Formula & Space group & System & Functional & Remark & Result \\
\hline
(101)-oriented tetragonal Pt$_4$AgCu$_5$ surface & P4/mmm, #123 & film thickness 10.8 Å & optPBE-vdW & doubtful: it includes the strain energy of another functional's geometry & γ$_{surf}$ 1.68 J/m² \\
monoclinic TaOBr$_2$I & C2/m, #12 & - & r2SCAN+D3(BJ) & - & V/N 27.8 A^3/atom \\
tetragonal TiVNi$_2$Ge$_4$ & I4/mmm, #139 & - & r²SCAN & - & formation energy per atom -0.17 eV per atom \\
BaMgAgAl & R3m & - & GGA-PBEsol & - & V/N 28.4 A^3/atom \\
Li2ZrO3 & Cmmm & (010) surface, 9.5 Å film & LDA & - & γ$_{surf}$ 0.80 J/m² \\
trigonal In$_5$GaTe$_4$Se$_2$ & P3m1, #156 & v$_\text{Se}^{0}$ (next to 6 In), vs. pure elements, 36 atoms/cell & LDA & doubtful: it includes the strain energy of another functional's geometry & defect formation energy 1.69 eV \\
Ni6SnTe2 & I4mm & (100) surface, 5.6 Å film & HSE12s & - & computed electronic band gap 0.00 eV \\
rhombohedral InGa$_6$P$_7$ & R3, #146 & Al$_\text{Ga}$ (site 1 of 2), 16.7% Al-doped & HSE & - & lattice constant a 10.34 Å; c lattice constant 9.576 Å; mean dopant–neighbour distance over the 4 closest atoms 2.371 Å; relative variation of the volume per atom 0.072 % \\
tetragonal LaCu$_2$Bi$_2$S$_2$O$_4$ & I4/mmm, #139 & v$_\text{S}^{0}$, vs. pure elements, 33 atoms/cell & HSE06+D3(BJ) & doubtful: it includes the strain energy of another functional's geometry & defect formation energy 1.05 eV \\
monoclinic MgZnSiO$_4$ & P2/m, #10 & - & GGA-PBEsol & - & mean high-frequency relative permittivity 3.678; n$_{avg}$ (long-wavelength limit, mean over directions) 1.918 \\
Hf3ZrTiSe10 & Cm & - & r2SCAN+D3(BJ) & - & computed E$_g$ (direct) 0.449 eV \\
hexagonal Zr$_2$In & P6$_3$/mmc, #194 & v$_\text{In}^{0}$, Zr-rich case, periodic cell with 36 atoms & PET-MAD-S 1.6 (machine-learned potential) & - & defect formation energy 2.00 eV \\
monoclinic TaW$_2$S$_4$Se$_2$ & Cm, #8 & - & HSE06+D3(BJ) & - & density of states within about 0.2 eV of the Fermi energy 0.256 states/eV per atom \\
monoclinic SnTeO$_5$ & C2/c, #15 & - & MACE-MPA-0 (machine-learned potential) & - & θ$_D$ from elastic constants 275.5 K \\
cubic perovskite BaFeO$_3$ & - & Al$_\text{Fe}$, sublattice concentration 1/7 & PBEsol+DMFT & - & largest long-lived d-shell local moment in the paramagnetic state 3.681 μB; instantaneous d-shell moment (maximum over sites) 3.842 μB \\
triclinic MgGaAlSe$_2$Te$_2$ & P1, #1 & Sb$_\text{Se}$ (site 1 of 2), sublattice concentration 1/10 & GGA-PBEsol & - & ΔE$_{sub}$ 2.20 eV \\